Simulation summary

Sb$_{2}$SeTe$_{2}$ (space group #160), freestanding sheet, 1-layer / PBE+D3(BJ) (remark: doubtful) / ionization energy 5.4 eV
Ag2S (space group P43212), (100) surface, 8.9 Å film / GGA-PBEsol / ionization energy 5.4 eV
ordered Sc$_{0.4}$In$_{0.2}$Al$_{0.4}$N (space group #160) / GGA-PBEsol / lattice constant a 3.078 Å / lattice constant c 37.70 Å
(010)-oriented ordered Sn$_{0.5}$Ge$_{0.5}$O$_{2}$ surface (space group #65), 6.6 Å thick film / r2SCAN+rVV10 / electron affinity 6.4 eV
O1-nickel dioxide, neutral F at an interstitial site, simulation box of 27 atoms / r2SCAN+rVV10 / theoretical widest gap near the Fermi level 0.678 eV / theoretical gap between filled and empty levels 0.239 eV
MgCaCl$_{4}$ (space group #10), freestanding sheet, 2 ML / HSE06@PBE / theoretical smallest direct gap 6.892 eV
Hf2S2SeTe (space group Pm), neutral Te vacancy, 24-atom cell / rev-vdW-DF2 / mean outward shift of the defect site's first shell of neighbours 0.298 Å / largest shift of a host atom 0.317 Å
(11$\bar{2}$0)-oriented silver cobalt oxide surface (space group #166), 8.5 Å thick film / GGA-PBEsol / surface energy 1.5 J/m2
ordered Mg$_{0.25}$Zn$_{0.25}$Cd$_{0.25}$Hg$_{0.25}$Se (space group #6) / DFT-LDA / mean electron effective mass 0.07 m_e
(11$\bar{2}$0)-oriented L11 NiCu surface, 8.6 Å thick film / RPBE / density of states within about 0.2 eV of the Fermi level 1.077 states/eV per atom / largest spin moment on one atom 0.547 μB
ordered Sc$_{0.5}$In$_{0.25}$Al$_{0.25}$N (space group #25), neutral In vacancy, simulation box of 32 atoms / r2SCAN+rVV10 (remark: doubtful: the moment doesn't fit the electron count, so bands are partly filled on this k-mesh) / theoretical widest gap near the Fermi level 1.163 eV / theoretical gap between filled and empty levels 0.000 eV
(001)-oriented Ta$_{2}$NbGe$_{6}$ surface (space group #21), 6.7 Å thick film / PW91 / density of states at the Fermi level 1.040 states/eV per atom
Al$_{2}$Cd (space group #139), neutral Al on the Cd site, simulation box of 27 atoms / PBE+D4 / density of states within about 0.4 eV of the Fermi level 0.398 states/eV per atom
(11$\bar{2}$0)-oriented ordered W$_{0.5}$Mo$_{0.5}$N surface (space group #156), 7.3 Å thick film / GGA-PBE / mean distance to the nearest neighbour 1.991 Å / distance between the film's outermost nuclei 6.241 Å / shortest distance between two atoms 1.934 Å
Li$_{2}$CuW$_{2}$O$_{8}$ (space group #2), N incorporated on the O sublattice (next to 1 Li and 1 W), dopant: N, 12.5% / GGA-PBE / lattice constant a 5.179 Å / lattice constant b 5.387 Å / lattice constant c 5.897 Å / mean distance from the doped site to its 2 nearest neighbours 1.937 Å / change in volume per atom -0.380 %
Li$_{2}$CdCl$_{4}$ (space group #227) / GGA-PBE / hole mass (harmonic mean over directions) 1.520 m_e / shear modulus (Hill average) 10.23 GPa / Young's modulus (Hill average) 27.54 GPa / elastic constant C11 35.86 GPa / elastic constant C12 26.74 GPa / elastic constant C44 17.42 GPa